Task: estimate the r²SCAN result for Ba2ThMn2Sb4 [C2/m].
Answer: density-of-states mass of the electrons 0.42 mₑ, electron mass in the lightest direction 0.19 mₑ, electron mass in the heaviest direction 1.84 mₑ, electrons' distance to the next band at their edge 0.84 eV, density-of-states mass of the holes 1.07 mₑ and hole mass in the lightest direction 0.21 mₑ

Q: What does r2SCAN+rVV10 give for CaIr2B2 [Fddd]?
A: The density is 10.19 g/cm³, the energy above competing phases is -90 meV/atom, the cohesive energy is 6.75 eV/atom and the states at Fermi level is 0.14 per eV per atom.

Task: estimate the time-dependent LDA result for ThMoB4 [Cmmm].
Answer: main peak of electron energy loss by TDDFT 29.4 eV

Task: estimate the r²SCAN result for Rb5TaCu2P4 [P-1] (temperature: 450).
Answer: lattice thermal conductivity in its best direction at 450 K by the Boltzmann equation in r2SCAN 0.57 W/(m K), mean lattice thermal conductivity with one isotope of each element at 450 K by the Boltzmann equation in r2SCAN 0.43 W/(m K), share of the heat-carrying phonons' scattering that is by four-phonon collisions at 450 K by the Boltzmann equation in r2SCAN 13 % and free path beyond which half of the heat is carried at 450 K by the Boltzmann equation in r2SCAN 8.7 nm

Task: estimate the PBEsol result for LiTcO4 [Fd-3m] (remark: without LO-TO splitting).
Answer: highest zone-center phonon frequency 954 cm-1

Task: estimate the r²SCAN result for Li5P [P-3m1].
Answer: volume 14.3 Å³/atom

Q: What does r2SCAN+rVV10 give for CaAg2CdCl6 [R-3]?
A: The formation energy is -1.51 eV/atom.

Q: What does HSE06 give for Ba3HfS5 [I4/mcm]?
A: The calculated band gap is 2.31 eV.

Q: What does r²SCAN give for HfSb [P213]?
A: The mean ε2 of the transitions between bands from 800 to 2500 nm is 17.3, the mean absorption of a small sphere in water from 700 to 1350 nm is 5.4 μm² per μm³ and the mean absorption of a small sphere in water from 400 to 700 nm is 11.3 μm² per μm³.

Task: estimate the r²SCAN result for YBi2O4I [P4/mmm].
Answer: density 7.81 g/cm³ and energy above competing phases -57 meV/atom

Task: estimate the HSE06+D3 result for RbSbO2 [P21/m].
Answer: calculated least direct gap 4.19 eV, density 4.94 g/cm³ and energy above competing phases 50 meV/atom

Q: What does r²SCAN give for Li2BiSbO6 [C2]?
A: The density is 5.99 g/cm³, the energy above competing phases is 32 meV/atom and the cohesive energy is 4.07 eV/atom.

Q: What does r²SCAN give for DyScCuAg3 [P4mm]?
A: The volume is 18.9 Å³/atom.

Task: estimate the r2SCAN+rVV10 result for double perovskite K2LiAlH6.
Answer: volume 11.6 Å³/atom

Q: What does r²SCAN give for RbMoO3F [P1]?
A: The formation energy is -2.43 eV/atom.

Q: What does HSE06 give for Zn2NF [P212121]?
A: The calculated least direct gap is 2.84 eV.

Task: estimate the r²SCAN result for In2ZrSi3O9 [P63/m].
Answer: mean electron effective mass 1.05 m_e

Task: estimate the r²SCAN result for Cu3Be4As [Im-3m].
Answer: density 6.00 g/cm³, energy above competing phases 251 meV/atom, cohesive energy 3.61 eV/atom and states at Fermi level 0.13 per eV per atom

Q: What does r2SCAN+rVV10 give for SrCu2GeSe4 [Ama2]?
A: The formation energy is -0.81 eV/atom.

Q: What does r²SCAN give for LaNiRhAs2 [P4/nmm]?
A: The plasma energy in r2SCAN is 4.14 eV, the resistivity at 300 K of a square wire 8 nm wide in r2SCAN is 51.9 μΩ cm, the phonon-limited resistivity at 77 K by Ziman's formula in r2SCAN is 10.21 μΩ cm, the rise of the phonon-limited resistivity with temperature at 300 K in r2SCAN is 0.346 % per K, the Drude lifetime of the electrons at 300 K in r2SCAN is 5.8 fs and the ratio of the highest to the lowest resistivity by direction is 2.52.

Q: What does r²SCAN give for B2 ThSb?
A: The formation energy is -0.93 eV/atom.

Q: What does r²SCAN give for BaMgF4 [Cmc21]?
A: The largest coupling of a longitudinal thickness vibration is 5.5 %, the largest longitudinal piezoelectric strain coefficient is 9.0 pC/N, the largest longitudinal piezoelectric stress coefficient is 0.66 C/m², the largest transverse coefficient e31,f of a clamped film is 0.82 C/m², the largest longitudinal piezoelectric voltage coefficient is 113.0 mV m/N and the largest harvesting figure e31,f²/ε is 5.7 GPa.

Task: estimate the HSE06 result for LiNbO3-type ZnTiO3 [R3c].
Answer: calculated band gap 4.57 eV
Experiment gives ZnTiO3 (R-3) a band gap of 3.1 eV.

Q: What does time-dependent LDA give for ReCoB [Pnma]?
A: The main peak of electron energy loss by TDDFT is 29.1 eV.

Q: What does Boltzmann equation in PET-MAD, on a structure that the potential relaxed and DFT didn't give for Cs2Cu2TiSe4 [P42/mcm] (temperature: 300)?
A: The mean lattice thermal conductivity at 300 K by the Boltzmann equation in a learned potential is 1.17 W/(m K), the lattice thermal conductivity in its best direction at 300 K by the Boltzmann equation in a learned potential is 1.33 W/(m K), the lattice thermal conductivity in its worst direction at 300 K by the Boltzmann equation in a learned potential is 0.85 W/(m K), the ratio of the best direction's lattice thermal conductivity to the worst's at 300 K by the Boltzmann equation in a learned potential is 1.56, the mean lattice thermal conductivity with one isotope of each element at 300 K by the Boltzmann equation in a learned potential is 1.19 W/(m K) and the mean width of the phonons, as a share of their frequency, at 300 K by the Boltzmann equation in a learned potential is 2.5 %.

Q: What does PBEsol, Reuss's bound at 300 K give for Li3Tl7 [P63mc]?
A: The Reuss bulk modulus at 300 K by PBEsol is 26.8 GPa.

Task: estimate the HSE06 result for ZnAl3ZrN5 [R3m].
Answer: calculated least direct gap 3.19 eV

Task: estimate the r²SCAN result for Sr2CuGa [R3m].
Answer: volume 33.6 Å³/atom

Task: estimate the r²SCAN result for MgPd2Ga [Fm-3m].
Answer: resistivity at 300 K of a square wire 8 nm wide in r2SCAN 21.0 μΩ cm

Q: What does r²SCAN give for LaMgIn [P-62m]?
A: The density is 5.36 g/cm³, the energy above competing phases is -48 meV/atom, the cohesive energy is 3.22 eV/atom and the states at Fermi level is 0.14 per eV per atom.

Q: What does r2SCAN+rVV10, from the Fermi surface give for ThAl [Cmcm]?
A: The mean plasma frequency is 3.67 eV.

Task: estimate the HSE06 result for RbBr2Cl [R3m].
Answer: calculated least direct gap 3.54 eV